Formula & Case & Method & Remark & Lowest principal static permittivity & Middle principal static permittivity & Highest principal static permittivity \\
\hline
perovskite compound LaLuO3 & monodomain epitaxial (111) film, misfit strain -2%, P21/c symmetry, a ≤ b ≤ c in pseudocubic notation, at 0 K and constant strain & r2SCAN+rVV10 with PBEsol's Born charges and ε∞ & not checked against measurements & 24.3 & 27.2 & 29.9 \\